Computed values

According to transition-state theory on optB88-vdW//r2SCAN+rVV10, the reaction O-H* + RuCpEt(CO)2 → O-RuEt(CO)2* + CpH (RuCpEt(CO)2 = dicarbonyl(cyclopentadienyl)(ethyl)ruthenium) at a full inhibitor layer of bis(dimethylamino)dimethylsilane (bound by SiMe2(NMe2)2 + H* → SiC4H12N* + C2H7N; 2.1 per nm²), less one molecule per cell, on amorphous SiO2 with 4.1 OH per 100 Å² of surface (lateral cell area 1.45 nm², under 10 Pa of gas) (remark: not checked against measurements; one patch of a glass that a learned potential made; the reference layer relaxed to a lower form; the slab has a lower form; with estimated vibrations) has a log10 of the net rate per site in s⁻¹, ignoring competing reactions (150 °C) of -13.7, a log10 of the net rate per site in s⁻¹, ignoring competing reactions (250 °C) of -11.4 and a log10 of the net rate per site in s⁻¹, ignoring competing reactions (350 °C) of -9.9.
According to transition-state theory on r2SCAN+rVV10, the reaction HfCl4 → HfCl3* + Cl* at a full inhibitor layer of (dimethylamino)trimethylsilane (bound by SiMe3(NMe2) → SiC3H9* + C2H6N*; 1.2 per nm²) on (110) face of tungsten with a half monolayer of atomic oxygen adsorbed in threefold hollow positions (2×1 periodicity) (lateral cell area 1.70 nm², under 10 Pa of gas) (remark: not checked against measurements; a higher saddle may lie on the way; no saddle was found; the product can fall back, so it assumes a further step that takes 1 s; the products lie above the transition state; with estimated vibrations) has a log10 of the net rate per site in s⁻¹, ignoring competing reactions (150 °C) of -2.1, a log10 of the net rate per site in s⁻¹, ignoring competing reactions (250 °C) of -1.7 and a log10 of the net rate per site in s⁻¹, ignoring competing reactions (350 °C) of -1.6.
At the transition-state theory on HSE06-D3(BJ)//r2SCAN+rVV10 level, the reaction Hf(NMe2)4 → HfC8H24N4(H)* (in which the surface's O-H bond parts, with what it took from the surface in brackets; Hf(NMe2)4 = tetrakis(dimethylamido)hafnium) at a full inhibitor layer of butyltrihydroxysilane (bound by Si(nBu)(OH)3 + OH* → SiC4H11O3* + H2O; 4.2 per nm²) on amorphous HfO2 with 6.7 OH per 100 Å² of surface (lateral cell area 1.19 nm², under 10 Pa of gas) (remark: not checked against measurements; from a constrained structure, not a true saddle; one patch of a glass that a learned potential made; the product can fall back, so it assumes a further step that takes 1 s; the reference layer relaxed to a lower form; the top may be a constrained point on the way into the layer; with estimated vibrations) shows a log10 of the net rate per site in s⁻¹, ignoring competing reactions (150 °C) of -12.3, a log10 of the net rate per site in s⁻¹, ignoring competing reactions (250 °C) of -13.7 and a log10 of the net rate per site in s⁻¹, ignoring competing reactions (350 °C) of -14.8.
According to transition-state theory on r2SCAN+rVV10, the reaction [C4H9S]* + NiCp2 → C5H5* + [C4H9S]Ni(C5H5) (NiCp2 = bis(cyclopentadienyl)nickel) at a full inhibitor layer of butanethiol (bound by BuSH → C4H9S* + ½ H2; 5.6 per nm²), less one molecule per cell, on pristine (100) surface of TiN (lateral cell area 1.78 nm², under 10 Pa of gas) (remark: not checked against measurements; from a constrained structure, not a true saddle; the final products' energy is unknown; the reference layer relaxed to a lower form; with estimated vibrations) has a log10 of the net rate per site in s⁻¹, ignoring competing reactions (150 °C) of -45.2, a log10 of the net rate per site in s⁻¹, ignoring competing reactions (250 °C) of -36.5 and a log10 of the net rate per site in s⁻¹, ignoring competing reactions (350 °C) of -30.6.
According to transition-state theory on rev-vdW-DF2//r2SCAN+rVV10, the reaction Si(OH)(OtBu)3 → C12H27O4Si* + H* (by O-H scission; Si(OH)(OtBu)3 = tris(tert-butoxy)(hydroxy)silane) at a full inhibitor layer of butanethiol (bound by BuSH → C4H9S* + ½ H2; 6.1 per nm²) on bare Cu(111) (1.48 nm² cell, gas at 10 Pa) (remark: not checked against measurements; a structure isn't fully relaxed; a surface atom is drawn up, over an unknown barrier; an inhibitor lifts off the surface, over an unknown barrier; from a constrained structure, not a true saddle; includes a rearrangement of the surface; the final products' energy is unknown; with estimated vibrations) has a log10 of the net rate per site in s⁻¹, ignoring competing reactions (150 °C) of -45.5, a log10 of the net rate per site in s⁻¹, ignoring competing reactions (250 °C) of -37.1 and a log10 of the net rate per site in s⁻¹, ignoring competing reactions (350 °C) of -31.4.
According to transition-state theory on optB88-vdW//r2SCAN+rVV10, the reaction NiCp2 → C10H9Ni* + H* (by C-H scission; NiCp2 = bis(cyclopentadienyl)nickel) at a full inhibitor layer of (dimethylamino)trimethylsilane (bound by SiMe3(NMe2) → SiC5H14N* + ½ H2; 1.9 per nm²) on bare Ru(0001) (1.57 nm² cell, gas at 10 Pa) (remark: not checked against measurements; assumes that the H is carried off; from a constrained structure, not a true saddle; the inhibitors move aside, over an unknown barrier; the top may be a constrained point on the way into the layer; with estimated vibrations) has a log10 of the net rate per site in s⁻¹, ignoring competing reactions (150 °C) of -1.1, a log10 of the net rate per site in s⁻¹, ignoring competing reactions (250 °C) of -1.1 and a log10 of the net rate per site in s⁻¹, ignoring competing reactions (350 °C) of -1.0.